DFT results

Calculations on the perovskite phase of LaScO<sub>3</sub> (film orientation: (001), biaxial strain: -3%, SG: P21/m) with PBEsol (remark: not checked against measurements) yield a lowest non-acoustic phonon frequency at the gamma point (20-atom cell, LO-TO splitting omitted) of 90 cm-1 and a highest long-wavelength optical phonon frequency (20-atom cell, no longitudinal-transverse splitting) of 704 cm-1.